Computed values

rock salt barium sulphide, based on the r²SCAN-rVV10 crystal structure; r2SCAN+rVV10 with independent particles and r2SCAN+rVV10's gap, at 589 nm; refractive index: 2.33; birefringence: 0.000 [expt.: refractive index 2.16 (at 590 nm)]